Simulation summary

Formula; System; Method; Remark; Electronic energy change from the isolated reactants to the product complex [kJ mol⁻¹]
Si–N bond cleavage by F⁻ in the silicon nitride cluster model Si(NH2)2(OH)-NHSiH3 in aqueous solution; extra explicit waters: 2, etchant: 1 M, mechanism: associative; ωB97M-V/SMD//B3LYP-D4; this method missed its lab check; -55.9
Si–H bond cleavage in the silicon cluster model Si(SiH3)(OH)2-H by NH2O⁻ in aqueous solution; extra explicit waters: 3, etchant: 1 M, mechanism: associative; ωB97M-V/SMD//B3LYP-D4; this method missed its lab check; -137.5
the aqueous cleavage of the Si-Si bond of SiF3-Si(SiH3)2GeH3 (a cluster model of SiGe) by OH⁻; 3 further explicit waters, etchant at 1 mol/L, associative path; ωB97M-V/SMD//B3LYP-D4; this method missed its lab check; -243.2
In–O bond cleavage in the indium silicate cluster model In(OH)2(H2O)–OSi(OH)3 by HF with H3O⁺ in aqueous solution; route starting with metal binding of the new group, in 1 M pre-associated etchant with 3 extra explicit solvent waters; ωB97M-V/SMD//B3LYP-D4; "this method missed its lab check; includes the metal's uptake of water; the metal may hold too few waters; forms with a further bridge, which can be much lower, were left out"; -182.8
the aqueous cleavage of the In-O bond of In(OH)2(H2O)-OSn(OH)3 (a cluster model of an oxide of In, Ga, Zn or Sn, such as IGZO or ITO) by HF; 3 further explicit waters, etchant at 1 mol/L, a path on which the metal first binds the new group; ωB97M-V/SMD//B3LYP-D4; "this method missed its lab check; a structure keeps a stray imaginary mode; includes the metal's uptake of water; the metal may hold too few waters; forms with a further bridge, which can be much lower, were left out"; -159.3
cleavage of the Si–N bond of Si(NH2)2-NH in cyclic Si(NH2)2NH(SiH2NH)3, a cluster model for silicon nitride, by aqueous HF2⁻; extra explicit waters: 3, etchant: 1 M, mechanism: associative; ωB97M-V/SMD//B3LYP-D4; this method missed its lab check; -135.2
attack of F⁻(aq) that cleaves the Sc–O linkage in Sc(OH)2(H2O)–OSi(OH)3 (a molecular model of scandium silicate); 3 additional explicit water molecules, 1 M etchant, pathway in which the metal first binds the incoming group; ωB97M-V/SMD//B3LYP-D4; "this method missed its lab check; includes the metal's uptake of water; the metal may hold too few waters; forms with a further bridge, which can be much lower, were left out"; -131.1
wet-etch step in which aqueous F⁻ together with NH4⁺ breaks the Si-Ge bond of SiH3-GeH3 (cluster model for SiGe); with 3 extra water molecules treated explicitly, 1 mol L⁻¹ preassembled etchant, via an associative pathway; ωB97M-V/SMD//B3LYP-D4; this method missed its lab check; -76.3